Within HSE06 (relaxed in HSE06), a self-trapped hole center in the peroxide configuration (q = +2) in amorphous In-Ga-Zn oxide (1:1:4 cation ratio) (remark: a learned potential made the glass; not checked against measurements, and a related check on crystals missed) is found to have a standard deviation over sites at the top of the valence band of the effective correlation energy U of 0.39 eV.